Simulation summary

- isolated Ni adatom on strained Cu(111) (in-plane εxx = εyy = −3%): r2SCAN+rVV10 (remark: functionals disagree on its spin) distance to the nearest Cu atom (at its lowest site) 2.33 Å, height above the clean surface's outermost atom (at its lowest site) 1.81 Å, Bader charge (at its lowest site) 0.14 e, magnitude of its Hirshfeld spin moment (at its lowest site) 1.04 μB, energy in the hcp hollow less that in the fcc hollow 0.012 eV